Computed values

Calculations on the (110) facet of MgZrPd₂ (No. 225) (d_slab = 11.4 Å) with LDA (remark: doubtful: it includes the strain energy of another functional's geometry) yield a surface energy σ of 1.57 J m⁻².
With HSE06, we obtain for the (11-20) surface of Cd4ZnSe5 (R3m) (8.5 Å film) a surface energy σ of 0.29 J m⁻².
Calculations on the (11-20) facet of ScHfN (No. 156) (d_slab = 4.8 Å) with rMS-RPBEl (remark: doubtful: it includes the strain energy of another functional's geometry) yield a surface energy σ of 1.87 J m⁻².
With r2SCAN+rVV10, we obtain for the (001) facet of CoCu₈ (No. 139) (d_slab = 3.6 Å) (remark: doubtful: it includes the strain energy of another functional's geometry) a surface energy σ of 2.04 J m⁻².
With PBEsol, we obtain for the (11-20) facet of HfTi₂C₂N (No. 156) (d_slab = 7.8 Å) a surface energy σ of 3.57 J m⁻².
Calculations on the (0001) facet of TaZn₃ (No. 194) (d_slab = 6.7 Å) with r2SCAN yield a surface energy σ of 1.97 J m⁻².
With MS-PBEl, we obtain for the (010) surface of BaYCuSe3 (P21/m) (8.2 Å film) (remark: doubtful: it includes the strain energy of another functional's geometry) a surface energy σ of 0.53 J m⁻².
Calculations on the (001) facet of V₂Al₃ (No. 213) (d_slab = 6.6 Å) with HSEsol (remark: doubtful: it includes the strain energy of another functional's geometry) yield a surface energy σ of 1.94 J m⁻².
With r2SCAN, we obtain for the (110) facet of RhNiCuGa (No. 216) (d_slab = 4.1 Å) a surface energy σ of 1.85 J m⁻².
Calculations on the (0001) surface of Fe7Co2 (P-3m1) (7.3 Å film) with HSE06 (remark: doubtful: it includes the strain energy of another functional's geometry) yield a surface energy σ of 2.65 J m⁻².
Calculations on the (100) facet of Ni₃Sb (No. 139) (d_slab = 9.2 Å) with HISS (remark: doubtful: it includes the strain energy of another functional's geometry) yield a surface energy σ of 1.93 J m⁻².
With HSEsol, we obtain for the (010) facet of La₂Ni₂Ga (No. 15) (d_slab = 8.2 Å) (remark: doubtful: it includes the strain energy of another functional's geometry) a surface energy σ of 1.22 J m⁻².